DFT results

ScNi$_2$P$_2$ (space group No. 139); PET-OMat-S (machine-learned potential); frequency of the lowest Γ-point optical mode (negative values denote imaginary frequencies): 130.0 cm⁻¹
CsTl$_4$I$_5$ (space group No. 71), (010) face, thickness t = 10.6 Å; DFT-r2SCAN; ionization potential (IP): 5.44 eV
Ag$_4$In$_4$Te$_3$Se$_5$ (space group No. 1); DFT-r2SCAN; atomic volume: 30.2 Å^3/atom
BaRuIrAs2 (space group I-4m2), (100) surface, 8.2 Å film; r²SCAN+SOC; D(E) averaged from about 0.2 eV below to about 0.2 eV above E$_F$: 0.543 states/eV per atom
AlSb (space group F-43m), Pt substituting for Al, 1 in 27; DFT-PBEsol (remark: doubtful); total magnetic moment per cell: 0.164 μ_B; maximum local spin moment: 0.030 μ_B
SrRh2Zn2 (space group Fmmm), In substituting for Zn (5-fold site), 1 in 12; DFT-r2SCAN; substitutional energy: -0.42 eV
NiAg11Sn4 (space group Pmm2), In substituting for Sn (site 1 of 4), 1 in 8; SOGGA (remark: doubtful: it includes the strain energy of another functional's geometry); substitutional energy: 0.00 eV
GaAl$_3$N$_3$As (space group No. 156), (11$\bar{2}$0) face, thickness t = 4.9 Å; HSE03+SOC; calculated band-gap energy: 1.43 eV